Simulation summary

SevenNet-0 (machine-learned potential) run on Heusler MnCo₂Sn, Na_Sn, 1 out of 8 finished: energy of substitution = 2.44 eV
PET-OMAD-S (machine-learned potential) run on Sn3Ge3Si2 (R3m), neutral Sn vacancy (next to 1 Ge and 3 Sn), 32-atom cell, from the pure elements finished: formation energy = 0.03 eV
DFT-PBEsol run on Ti2NbRh3 (P4/mmm), (110) surface, 4.1 Å film finished: vacuum work function = 4.29 eV
r2SCAN+rVV10+SOC run on Zr₅C₄O (C2/m), N_C (site 1 of 2), 1 out of 12 finished: electronic density of states near the Fermi level (within about 0.4 eV) = 0.285 states/eV per atom
DFT (r2SCAN) run on Ir₃Ni (P4/mmm), Pd_Ni, 1 out of 8 finished: electronic density of states near the Fermi level (within about 0.4 eV) = 1.066 states/eV per atom
DFT (r2SCAN) run on MgScRhZn (F-43m), (1 1 0) surface, 4.5 Å thick finished: calculated energy gap = 0.00 eV
evGW@r2SCAN run on Cs2NaLi3As2 (Pm), neutral Na-on-As antisite (next to 4 Li and 2 Na), 32-atom cell (remark: doubtful) finished: calculated maximum bandgap in the neighbourhood of the Fermi energy = 0.764 eV, calculated gap between the highest occupied and lowest unoccupied levels = 0.764 eV
DFT-PBEsol run on TiNb₂Mo₅ (I4/mmm), Cr_Mo (next to 2 Mo, 4 Nb and 2 Ti), dopant: Cr, 5% (remark: doubtful: the k-mesh, or the interpolation on it, may be too coarse) finished: electronic density of states near the Fermi level (within about 0.4 eV) = 0.783 states/eV per atom
DFT (r2SCAN) run on K₂TeBr₄I₂ (C2/m) finished: direction-averaged hole mass mh (harmonic mean) = 1.260 m_0
vdW-DF run on LaYAuSi₃ (Fmmm), Siᵢ⁰, supercell size: 24 atoms, reference: pure elements (remark: doubtful: it includes the strain energy of another functional's geometry) finished: formation energy = 2.68 eV
PET-OMat-S (machine-learned potential) run on Sc₄VRu₅ (P4/mmm), Vac_Ru⁰ (site 1 of 3), supercell size: 40 atoms, reference: pure elements finished: formation energy = 0.85 eV
hybrid DFT (HSE06) run on MnZnCr₃AlSe₈ (R3m) finished: magnetic moment per atom = 1.00 Bohr magnetons per atom
DFT (r2SCAN) run on Ba₈Sb₅Te (I-4), V_Sb⁰ (site 2 of 2), supercell of 28 atoms finished: mean radial shift ⟨Δr⟩ of the defect's first neighbours (negative if inward) = 0.152 angstrom, greatest distance moved by any host atom = 0.220 angstrom
r2SCAN+rVV10 run on Fe₄Co₂Pt₅Ni₅ (Amm2), Co_Pt⁰ (next to 4 Fe, 4 Ni and 4 Pt), supercell of 32 atoms finished: electronic density of states near the Fermi level (within about 0.4 eV) = 0.545 states/eV per atom, DOS spin polarization near EF = -41.98 %, net spin magnetization integrated over the cell = 44.92 Bohr magnetons, maximum site-projected spin moment = 3.310 Bohr magnetons
r2SCAN+SOC run on NbTi2SiC4 (P3m1), Ge substituting for C (next to 3 Si and 1 Ti), 1 in 16 finished: electronic density of states near the Fermi level (within about 0.4 eV) = 0.322 states/eV per atom
hybrid DFT (HSE06) run on CaF2-type nickel disilicide, Re_Ni, 1 out of 8 finished: electronic density of states near the Fermi level (within about 0.4 eV) = 0.195 states/eV per atom
SevenNet-l3i5 (machine-learned potential) run on Zn2Lu2AlGaSe2Te6 (P1) finished: ΔHf = -0.72 eV atom⁻¹
DFT-PBEsol run on Ge₃Si₆C (Imm2), C_Ge⁰ (site 2 of 3), supercell size: 50 atoms, reference: pure elements finished: formation energy = 0.53 eV
HSE06+D3 run on ordered Zr₀.₇₅Ti₀.₂₅Se₂ (R-3m), atomically thin sheet, 2-layer-thick film finished: cleaving energy = 0.24 J/m²
SevenNet-l3i5 (machine-learned potential) run on ZrV6Fe2 (C2/m) finished: ΔHf = -0.10 eV atom⁻¹
mTASK run on Mg₂Si (dimagnesium silicide) (P-62m), (10-10) surface, 12.2 Å thick finished: electronic density of states near the Fermi level (within about 0.2 eV) = 0.139 states/eV per atom
DSH run on LiYW₂O₈ (lithium yttrium double tungstate) (P2/c) finished: calculated maximum bandgap in the neighbourhood of the Fermi energy = 6.418 eV, calculated gap between the highest occupied and lowest unoccupied levels = 6.418 eV
DFT (LDA) run on Hf₃Si (I4/mmm) finished: electronic density of states near the Fermi level (within about 0.4 eV) = 0.882 states/eV per atom
HISS run on CsLaTe₂ (R3m), (11-20) surface, 7.0 Å thick finished: calculated lowest direct band-gap energy E_dir = 2.225 eV